First-principles data

compound, space group, theory, F_vib(50 K) [meV per atom], F_vib(100 K) [meV per atom], F_vib(200 K) [meV per atom], F_vib(298 K) [meV per atom], F_vib(600 K) [meV per atom], F_vib(1000 K) [meV per atom]
CuP3Si2, "Cc, no. 9", DFT (r2SCAN), 57, 55, 45, 27, -66, -246
B2CNi2Pr, "I4/mmm, no. 139", DFT (r2SCAN), 68, 67, 57, 39, -51, -225
Cs2H6Pt, "Fm-3m, no. 225", DFT (r2SCAN), 140, 136, 121, 101, 13, -147
NdS2 (neodymium disulfide), "P21/c, no. 14", DFT (r2SCAN), 35, 32, 15, -12, -137, -363
AgS2O7 (silver(II) pyrosulfate), "P-1, no. 2", DFT (r2SCAN), 91, 89, 77, 60, -25, -189
RbDyZnTe3, Cmcm, r²SCAN+rVV10, 17, 8, -23, -66, -242, -535
OS2Sm2, "P21/c, no. 14", DFT (r2SCAN), 41, 38, 22, -3, -122, -338
Ag6F8Mg, "R-3, no. 148", DFT (r2SCAN), 33, 27, 6, -26, -166, -410
Rh2S3 (dirhodium trisulfide), "R-3c, no. 167", DFT (r2SCAN), 51, 49, 39, 21, -76, -262
RbBaPO4 (rubidium barium orthophosphate), "Pnma, no. 62", DFT (r2SCAN), 71, 67, 53, 32, -70, -259
half-Heusler BiLuNi, "F-43m, no. 216", DFT (r2SCAN), 23, 17, -7, -43, -196, -460
Ba3F10Zr, "Cmcm, no. 63", DFT (r2SCAN), 42, 39, 24, -1, -119, -333